DFT results

| Formula | Case | Functional | Remark | Result |
|---|---|---|---|---|
| F-43m AlAs containing 6.8×10²⁰ cm⁻³ of Sn_Al defects (3.12% of Al sites) | periodic array of neutral dopants, at the undoped r2SCAN lattice, no spin-orbit coupling | HSE06 on r²SCAN geometries | not checked against measurements; its carriers are neither clearly free nor bound | VBM shift upon doping, with host-core alignment -0.019 eV; fraction of spectral weight preserved at the valence band edge 99 %; Sn contribution to the valence band maximum 1.2 %; conduction-band shift ΔEc relative to the undoped crystal, aligned at the host cores -0.043 eV; CBM spectral weight 99 %; fraction of the conduction band edge state on tin 4.4 % |
| Zn2SnO4 (P4122) with 6.25% of the Zn sites occupied by Al (1.5×10²¹ cm⁻³) | periodic array of neutral dopants, site beside 6 O, at the undoped r2SCAN lattice, site symmetry 2, no spin-orbit coupling | HSE06 on r²SCAN geometries | not checked against measurements | VBM shift upon doping, with host-core alignment -0.058 eV; fraction of spectral weight preserved at the valence band edge 83 %; Al contribution to the valence band maximum 0.0 %; conduction-band shift ΔEc relative to the undoped crystal, aligned at the host cores -0.230 eV; CBM spectral weight 99 %; fraction of the conduction band edge state on aluminum 1.0 % |
| HfS2 (P-3m1) with N on 2.08% of the S sites (6.2×10²⁰ cm⁻³) | bulk layered crystal, periodic array of neutral dopants, at the undoped r2SCAN+rVV10 lattice, no spin-orbit coupling | LAK on r²SCAN+rVV10 geometries | not checked against measurements | VBM shift upon doping, with host-core alignment 0.010 eV; fraction of spectral weight preserved at the valence band edge 96 %; N contribution to the valence band maximum 0.3 %; conduction-band shift ΔEc relative to the undoped crystal, aligned at the host cores 0.098 eV; CBM spectral weight 95 %; fraction of the conduction band edge state on nitrogen 0.3 % |
| GaP (F-43m) with Ge on 3.12% of the P sites (7.7×10²⁰ cm⁻³) | periodic array of neutral dopants, at the undoped r2SCAN lattice, no spin-orbit coupling | LAK on r²SCAN geometries | not checked against measurements | VBM shift upon doping, with host-core alignment 0.221 eV; fraction of spectral weight preserved at the valence band edge 82 %; Ge contribution to the valence band maximum 11 %; conduction-band shift ΔEc relative to the undoped crystal, aligned at the host cores 0.048 eV; CBM spectral weight 99 %; fraction of the conduction band edge state on germanium 0.6 % |